formula  symmetry  case  functional  remark  result
wurtzite CdSe  P6₃mc  Be-for-Cd substitution, 12.5% Be-doped  HSE06 hybrid DFT  -  cell length a 4.250 angstrom; lattice parameter c 6.961 angstrom; doped-site bond distance d_avg, averaged over the 4 nearest neighbours 2.317 angstrom; change in average atomic volume -6.194 %
rock-salt PbTe  -  Ni-for-Pb substitution, 1 of 16 replaced  r2SCAN meta-GGA  -  cell length a 6.525 angstrom; doped-site bond distance d_avg, averaged over the 6 nearest neighbours 3.169 angstrom; change in average atomic volume -0.529 %
Mg₃Cd₅Se₈  Pm  -  r2SCAN meta-GGA  -  cell length a 6.986 angstrom; unit-cell edge length b 8.592 angstrom; lattice parameter c 7.427 angstrom
monoclinic BaBiO3  C2/m  Y substituting for Ba, 1 in 6  r2SCAN meta-GGA  -  cell length a 10.59 angstrom; unit-cell edge length b 6.189 angstrom; lattice parameter c 6.151 angstrom; doped-site bond distance d_avg, averaged over the 5 nearest neighbours 2.288 angstrom; change in average atomic volume -0.571 %
Pd4NiCuSn2  Pmmm  -  r2SCAN meta-GGA  -  cell length a 3.891 angstrom; unit-cell edge length b 4.028 angstrom; lattice parameter c 7.712 angstrom
Mg₂YAg  Cmcm  Sc-for-Y substitution, 1 of 8 replaced  r2SCAN meta-GGA  -  cell length a 4.192 angstrom; unit-cell edge length b 10.63 angstrom; lattice parameter c 8.301 angstrom; doped-site bond distance d_avg, averaged over the 13 nearest neighbours 3.307 angstrom; change in average atomic volume -0.840 %
CrCu₃Se₄  P4̄3m  -  r2SCAN meta-GGA  -  cell length a 5.596 angstrom
LaOH  R3̄m  -  r2SCAN meta-GGA  -  cell length a 4.040 angstrom; lattice parameter c 20.03 angstrom
TiTa₂  I4/mmm  -  r2SCAN meta-GGA  -  cell length a 3.320 angstrom; lattice parameter c 9.655 angstrom; theoretical density 12.78 g cm⁻³; average nearest-neighbor distance 2.825 angstrom; smallest interatomic separation 2.802 angstrom
V₃Ni₂  I4/mmm  -  r2SCAN meta-GGA  -  cell length a 2.506 angstrom; lattice parameter c 19.06 angstrom; theoretical density 7.501 g cm⁻³; average nearest-neighbor distance 2.506 angstrom; smallest interatomic separation 2.506 angstrom
ScPdGe  P31m  As-for-Ge substitution (next to 6 Pd and 3 Sc), 1 of 9 replaced  r2SCAN meta-GGA  -  cell length a 6.709 angstrom; lattice parameter c 3.966 angstrom; doped-site bond distance d_avg, averaged over the 9 nearest neighbours 2.694 angstrom; change in average atomic volume 0.252 %
CuSO₄  -  N-for-O substitution (1-fold site) in a sheet, 1 of 16 replaced  r2SCAN meta-GGA  not the ground state  cell length a 4.483 angstrom; unit-cell edge length b 7.122 angstrom; thickness excluding van der Waals radii 2.764 angstrom; mean nearest-neighbor distance dNN of the dopant site 1.538 angstrom; change in the in-plane area per atom -0.362 %
Pt₃Pd₇  P1̄  Cu-for-Pd substitution (site 1 of 4), 1 of 21 replaced  r2SCAN meta-GGA  -  cell length a 3.911 angstrom; unit-cell edge length b 5.515 angstrom; lattice parameter c 7.306 angstrom; doped-site bond distance d_avg, averaged over the 12 nearest neighbours 2.731 angstrom; change in average atomic volume -0.636 %
Y₂CS  P6₃/mmc  Si-for-C substitution, 1 of 8 replaced  r2SCAN meta-GGA  -  cell length a 3.756 angstrom; lattice parameter c 12.97 angstrom; doped-site bond distance d_avg, averaged over the 6 nearest neighbours 2.699 angstrom; change in average atomic volume 3.004 %
GdNi₄As₂  P4₂/mnm  -  DFT (PBEsol)  -  cell length a 7.178 angstrom; lattice parameter c 3.727 angstrom; theoretical density 9.372 g cm⁻³; average nearest-neighbor distance 2.441 angstrom; smallest interatomic separation 2.370 angstrom
Mg₅Se₄Te  I4̄m2  -  HSE06 hybrid DFT  -  cell length a 4.290 angstrom; lattice parameter c 30.14 angstrom; theoretical density 3.383 g cm⁻³; average nearest-neighbor distance 2.606 angstrom; smallest interatomic separation 2.588 angstrom
GaAl₃As₄  P3m1  Pb-for-Al substitution (site 2 of 3), 1 of 12 replaced  r2SCAN meta-GGA  -  cell length a 4.038 angstrom; lattice parameter c 13.28 angstrom; doped-site bond distance d_avg, averaged over the 4 nearest neighbours 2.726 angstrom; change in average atomic volume 2.624 %
stannite Cu₂ZnGeTe₄  -  Co-for-Zn substitution, 1 of 4 replaced  r2SCAN meta-GGA  -  cell length a 6.017 angstrom; lattice parameter c 11.93 angstrom; doped-site bond distance d_avg, averaged over the 4 nearest neighbours 2.587 angstrom; change in average atomic volume -0.753 %
BaV₃O₈  P2₁/m  Cl-for-O substitution (site 6 of 6), 3.12% Cl-doped  HSE06 hybrid DFT  -  cell length a 7.490 angstrom; unit-cell edge length b 5.580 angstrom; lattice parameter c 8.406 angstrom; doped-site bond distance d_avg, averaged over the 2 nearest neighbours 2.462 angstrom; change in average atomic volume 3.153 %
TlCl₂Br  Cm  -  HSE06+D3  -  cell length a 6.767 angstrom; unit-cell edge length b 11.61 angstrom; lattice parameter c 6.691 angstrom; theoretical density 4.747 g cm⁻³; average nearest-neighbor distance 2.632 angstrom; lattice angle β of the conventional cell 109.0 °
Sr₂PAt  R3̄m  Si-for-P substitution, 1 of 7 replaced  r2SCAN meta-GGA  -  cell length a 4.602 angstrom; lattice parameter c 23.93 angstrom; doped-site bond distance d_avg, averaged over the 6 nearest neighbours 3.142 angstrom; change in average atomic volume 1.329 %
Sc₃AsTe  P2₁/m  In-for-Sc substitution (12-fold site), 1 of 18 replaced  r2SCAN meta-GGA  -  cell length a 6.562 angstrom; unit-cell edge length b 3.953 angstrom; lattice parameter c 8.881 angstrom; doped-site bond distance d_avg, averaged over the 12 nearest neighbours 3.301 angstrom; change in average atomic volume 0.827 %
V₂W₃N₅  P6̄m2  Nb-for-vanadium substitution, 1 of 8 replaced  r2SCAN meta-GGA  -  cell length a 2.826 angstrom; lattice parameter c 14.00 angstrom; doped-site bond distance d_avg, averaged over the 6 nearest neighbours 2.150 angstrom; change in average atomic volume 1.378 %
GeSi₃  Pmm2  -  r2SCAN meta-GGA  -  cell length a 3.870 angstrom; unit-cell edge length b 6.392 angstrom; lattice parameter c 6.693 angstrom